Calculated properties

CuScTi (space group Cmmm) by r2SCAN meta-GGA (remark: doubtful) -> magnetic moment 0.25 μB per atom
InMg2MoO6 (space group R3), +2% (0001) biaxial strain, out-of-plane dimension fixed by SCAN -> largest local magnetic moment (spin contribution) 0.859 μB
RhTiV (space group P2/c), at a pressure of 5 GPa by TM -> D(E) averaged from about 0.4 eV below to about 0.4 eV above EF 1.003 states/eV per atom
NW2 (space group P42/mnm), lattice parameters set to Ti2N values by r2SCAN meta-GGA -> D(E) averaged from about 0.2 eV below to about 0.2 eV above EF 0.474 states/eV per atom
SnTaTe6Zr (space group Cm) by r2SCAN+rVV10 -> average Te-site bond length (3 nearest neighbors) 2.895 Å
ordered Hf0.75Zr0.25Fe (space group P4/mmm), shear strain of +3.38% between the [110] and [001] directions by MS-PBEl -> D(E) averaged from about 0.2 eV below to about 0.2 eV above EF 0.184 states/eV per atom
GaHfNiPd (space group F-43m) by MACE-MPA-0 (machine-learned potential) (remark: without LO-TO splitting) -> highest-frequency Γ mode without LO–TO splitting 167 cm^-1
C5H5BrClN (space group Pca21), at 2 GPa by r2SCAN+D3(BJ) (remark: doubtful) -> direction-averaged hole mass mh (harmonic mean) 3.207 m₀
GaMnNi (space group P63/mmc) by r2SCAN meta-GGA -> magnetic moment 1.33 μB per atom
In6Nb3Rh4Sc3 (space group Amm2) by vdW-DF-C09 -> D(E) averaged from about 0.4 eV below to about 0.4 eV above EF 0.614 states/eV per atom
Zr4TiMg5 (space group P4/mmm), +1% biaxial strain in the (001) plane by r2SCAN meta-GGA -> (001) out-of-plane strain -1.428 %
HfPt3Si4 (space group Pm) by DFT-LDA -> D(E) averaged from about 0.2 eV below to about 0.2 eV above EF 0.345 states/eV per atom